First-principles data

Within non-SCC DFTB (tight binding), γ-Si3N4 (space group Fd-3m) is found to have a ΔE relative to P63/m of 727.2 meV/atom.